Calculated properties

* Ge<sub>5</sub>SiN<sub>8</sub> (space group #6), point defect Ga<sub>Ge</sub> (site 1 of 5), 1/10 substitution: GGA-PBE lattice constant a 8.089 Å, lattice constant b 3.078 Å, lattice constant c 8.060 Å, mean distance from the doped site to its 4 nearest neighbours 1.909 Å, change in volume per atom 0.983 %
* CoNiGeSi (space group #4), (100) facet, 4.5 Å thick film: LDA work function 4.76 eV